Simulation summary

As vacancy in the interface region of Al2O3 on As-terminated In0.5Ga0.5As(001), 6.8 Å into the In0.5Ga0.5As from interface 1, the upper As-terminated (001) face of In0.5Ga0.5As against Al2O3, at a site bonded to 2 Ga + 2 In
functional: DFT-HSE06
remark: one site in one model; one charge is only metastable; includes a wider rearrangement of the stack; this method missed its lab check
-1/-2 CTL relative to the In0.5Ga0.5As VBM: 1.10 eV
EC − Et (-1/-2, In0.5Ga0.5As): -0.58 eV
thermodynamic charge-state transition energy (-1/-2) measured from the valence band top of amorphous Al2O3: 5.16 eV
separation between the amorphous Al2O3 conduction-band edge and the -1/-2 trap level, EC − Et: 0.28 eV